{"compound": "m-HfO₂", "system": "Ta(Hf)–Sr(Hf) pair, charge -2, spin 1/2, about C1 symmetry, nucleus: O with 3 Hf at 2.06 to 2.33 Å and 1 Ta at 2.29 Å, 2.29 Å from the atom with the most spin", "method": "DD-PBE0 on HSE06 geometries", "remark": "the sign means little, as η is near 1", "nuclear quadrupole coupling constant of ¹⁷O [MHz]": 1.21}
{"compound": "monoclinic ZrO₂", "system": "Nb(Zr)–C(O) pair, charge -2, spin 1/2, on the O site with 4 Zr at a mean 2.21 Å, about C1 symmetry, nucleus: O with 3 Zr at 2.13 to 2.17 Å and 1 Nb at 2.33 Å, 2.33 Å from the atom with the most spin", "method": "r²SCAN on HSE06 geometries", "nuclear quadrupole coupling constant of ¹⁷O [MHz]": -0.72, "local spin population from Voronoi analysis [electrons]": 0.014}
{"compound": "HfSiO₄", "space_group": "I4₁/amd, tetragonal", "system": "Co(Hf) center, charge 0, spin 5/2, about Cs symmetry, nucleus: O with 1 Si at 1.66 Å and 1 Hf at 2.15 Å, 2.78 Å from the atom with the most spin", "method": "r²SCAN on HSE06 geometries", "nuclear quadrupole coupling constant of ¹⁷O [MHz]": -9.07, "local spin population from Voronoi analysis [electrons]": 0.567}
{"compound": "alpha-Al₂O₃", "system": "Cuᵢ–Zn(Al) pair, charge +1, spin 1/2, about C1 symmetry, nucleus: O with 3 Al at 1.86 to 2.07 Å, 1 Cu at 1.95 Å and 1 Zn at 2.13 Å, 1.95 Å from the atom with the most spin", "method": "PBEsol on HSE06 geometries", "remark": "the sign means little, as η is near 1", "nuclear quadrupole coupling constant of ¹⁷O [MHz]": 2.38}
{"compound": "rutile SnO₂", "system": "Hg(Sn) center, charge -1, spin 1/2, about C2h symmetry, nucleus: O with 2 Sn at 2.03 Å and 1 Hg at 2.18 Å, 2.18 Å from the atom with the most spin, mean of 2 alike", "method": "r²SCAN on HSE06 geometries", "nuclear quadrupole coupling constant of ¹⁷O [MHz]": 7.63, "local spin population from Voronoi analysis [electrons]": 0.167}
{"compound": "β-Ga2O3", "space_group": "C2/m", "system": "Mg on Ga's site next to N on O's site, charge +3, spin 1/2, on the O site with 3 Ga at a mean 1.91 Å and the Ga site with 6 O at a mean 2.00 Å, about C1 symmetry, nucleus: O with 1 N at 1.34 Å and 2 Ga at 2.03 to 2.25 Å, 1.34 Å from the atom with the most spin", "method": "r²SCAN on HSE06 geometries", "nuclear quadrupole coupling constant of ¹⁷O [MHz]": -11.5, "local spin population from Voronoi analysis [electrons]": 0.141}
{"compound": "rutile TiO2", "space_group": "P42/mnm", "system": "Mg on Ti's site next to a vacancy of O, charge +1, spin 1/2, about C1 symmetry, nucleus: O with 3 Ti at 1.92 to 2.10 Å, 2.59 Å from the atom with the most spin", "method": "r²SCAN on HSE06 geometries", "remark": "this charge is never the stable one; the sign means little, as η is near 1", "nuclear quadrupole coupling constant of ¹⁷O [MHz]": -1.57}
{"compound": "rutile GeO2", "space_group": "P42/mnm", "system": "Tc on Ge's site, charge 0, spin 3/2, about D2h symmetry, nucleus: O with 3 Ge at 1.88 to 1.91 Å, 3.93 Å from the atom with the most spin, mean of 8 alike", "method": "r²SCAN on HSE06 geometries", "nuclear quadrupole coupling constant of ¹⁷O [MHz]": 7.82, "local spin population from Voronoi analysis [electrons]": 0.003}
{"compound": "tetragonal SrTiO3", "space_group": "I4/mcm", "system": "Zn on Ti's site, charge -1, spin 1/2, about C1 symmetry, nucleus: O with 2 Ti at 1.89 to 2.08 Å and 3 Sr at 2.70 to 2.79 Å, 5.1 Å from the atom with the most spin", "method": "r²SCAN on HSE06 geometries", "remark": "this charge is never the stable one; some of the distortion may be the host's own; the sign means little, as η is near 1", "nuclear quadrupole coupling constant of ¹⁷O [MHz]": 1.13}
{"compound": "cubic Y2O3", "space_group": "Ia-3", "system": "Sb on Y's site, charge -3, spin 1/2, on the Y site with 6 O at a mean 2.28 Å, about C2 symmetry, nucleus: O with 3 Y at 2.20 to 2.23 Å, 3.26 Å from the atom with the most spin, mean of 2 alike", "method": "r²SCAN on HSE06 geometries", "remark": "this charge is never the stable one", "nuclear quadrupole coupling constant of ¹⁷O [MHz]": -0.79, "local spin population from Voronoi analysis [electrons]": 0.029}
{"compound": "rock-salt MgO", "system": "V(O)–N(O) pair, charge 0, spin 1/2, about C2v symmetry, nucleus: O with 6 Mg at 2.09 to 2.14 Å, 2.09 Å from the atom with the most spin", "method": "r²SCAN on HSE06 geometries", "nuclear quadrupole coupling constant of ¹⁷O [MHz]": -0.53, "local spin population from Voronoi analysis [electrons]": 0.023}
{"compound": "alpha-quartz SiO₂", "space_group": "P3₂21, trigonal", "system": "Kᵢ center, charge 0, spin 1/2, about C1 symmetry, nucleus: O with 2 Si at 1.60 to 1.75 Å and 1 K at 2.76 Å, 1.75 Å from the atom with the most spin", "method": "r²SCAN on HSE06 geometries", "remark": "this charge is never the stable one", "nuclear quadrupole coupling constant of ¹⁷O [MHz]": -3.75, "local spin population from Voronoi analysis [electrons]": 0.131}